Within RPBE//r²SCAN+rVV10, a neutral Bi atom on Si's site in H/Si(001)-(2×1) surface (slab area 2.36 nm² per cell) (remark: r2SCAN+rVV10 missed its lab check) is found to have a segregation energy from the ninth atomic layer to the top atomic layer, with that site's H gone to the gas as ½ H2 (negative if favourable) of -1.90 eV.